Q: What does DFT (PBE) give for B2 AuMg (uniaxial strain ε = +1.2% along [001])?
A: The density of states within about 0.2 eV of the Fermi energy is 0.290 states/eV per atom, the mean Fermi velocity ⟨v_F⟩ is 13.38 10⁵ m/s, the E(ε) − E(0) is 0.112 meV per atom and the σ (uniaxial, tension positive) is 0.582 GPa.

Q: What does DFT-LDA give for NbMoCo6 (space group P-6m2, no. 187)?
A: The density of states within about 0.2 eV of the Fermi energy is 0.983 states/eV per atom and the maximum spin magnetic moment on a single atom is 0.000 μB.

Task: estimate the DFT (PBE) result for AuAg3 (space group Cmmm, no. 65) (shear strain of +1.2% between the [010] and [100] directions).
Answer: density of states within about 0.2 eV of the Fermi energy 0.292 states/eV per atom, E(ε) − E(0) 0.245 meV per atom and shear stress 0.429 GPa

Q: What does DFT-LDA give for Pb2Si3C3Sn2 (space group R3m)?
A: The density of states within about 0.2 eV of the Fermi energy is 0.297 states/eV per atom.

Task: estimate the DFT (PBE) result for HfNbO4 (space group R-3m, no. 166) (under biaxial strain of -2% in the (0001) plane).
Answer: density of states within about 0.2 eV of the Fermi energy 0.828 states/eV per atom

Task: estimate the DFT (PBEsol) result for GaSn3 (space group Fm-3m, no. 225) (under 6 GPa pressure) (remark: doubtful).
Answer: density of states within about 0.2 eV of the Fermi energy 0.584 states/eV per atom and mean Fermi velocity ⟨v_F⟩ 11.15 10⁵ m/s

Q: What does r2SCAN+SOC give for AuGaSe2 (space group P-3m1, no. 164)?
A: The density of states within about 0.2 eV of the Fermi energy is 0.346 states/eV per atom and the mean Fermi velocity ⟨v_F⟩ is 5.218 10⁵ m/s.

Q: What does vdW-DF-cx give for Li2FeNiO4 (space group I-4m2) (+0.8% biaxial strain in the (110) plane)?
A: The density of states within about 0.2 eV of the Fermi energy is 0.602 states/eV per atom, the spin polarisation near the Fermi level is -47.42 % and the maximum spin magnetic moment on a single atom is 2.823 μB.

Q: What does DFT (PBEsol) give for TiTa2NbC4 (space group C2/m)?
A: The density of states within about 0.2 eV of the Fermi energy is 0.322 states/eV per atom.

Q: What does DFT (PBEsol) give for ScAl (space group Fd-3m)?
A: The density of states within about 0.2 eV of the Fermi energy is 1.246 states/eV per atom and the mean Fermi velocity ⟨v_F⟩ is 2.917 10⁵ m/s.

Task: estimate the RPBE+D3 result for InCuOTe (space group Pmm2, no. 25) (under 0.5 GPa pressure).
Answer: density of states within about 0.2 eV of the Fermi energy 0.307 states/eV per atom and mean Fermi velocity ⟨v_F⟩ 4.007 10⁵ m/s

Task: estimate the LDA (VWN) result for CoCu2Ni (space group Cm).
Answer: density of states within about 0.2 eV of the Fermi energy 0.967 states/eV per atom, mean Fermi velocity ⟨v_F⟩ 2.529 10⁵ m/s, spin polarisation near the Fermi level -62.39 % and maximum spin magnetic moment on a single atom 1.550 μB